At the HSE06+D3 level, I2Br (C2, #5) (+1% uniaxial strain along [010]) (remark: doubtful: it relaxed to a cell whose proportions differ from the given one's by over 8%) shows a volume per atom of 45.6 Å³ per atom.
At the r²SCAN level, Cs6OTe2 (Fm-3m, #225) shows a volume per atom of 43.1 Å³ per atom.
According to GGA-PBEsol, KNaTeBr6 (P312) (+1% uniaxial strain along [11-20]) has a volume per atom of 36.1 Å³ per atom.
According to r2SCAN+D4, AlIn4Sb3P2 (Cm, #8) (+0.5% biaxial strain in the (001) plane) has a volume per atom of 29.7 Å³ per atom.
At the HSE level, BaSr2S3 (Immm) shows a volume per atom of 30.9 Å³ per atom.
At the r²SCAN level, ordered GaP0.25As0.75 (Pmm2, #25) shows a volume per atom of 22.1 Å³ per atom.
According to HSE, ZnIrHfY (F-43m, #216) has a volume per atom of 19.3 Å³ per atom.
According to PET-MAD-S 1.6 (machine-learned potential), In5AlAs3Bi3 (P3m1, #156) has a volume per atom of 32.2 Å³ per atom.
At the r²SCAN level, BiSb3O2Se4 (Cm, #8) shows a volume per atom of 24.1 Å³ per atom.
According to HSE, Cu4SnGeS6 (Cm) has a volume per atom of 19.5 Å³ per atom.
According to HSE, TaIr2In (I4/mmm) has a volume per atom of 16.1 Å³ per atom.
According to PET-OMAD-S (machine-learned potential), Pb2SnSSe2 (P-3m1, #164) has a volume per atom of 26.8 Å³ per atom.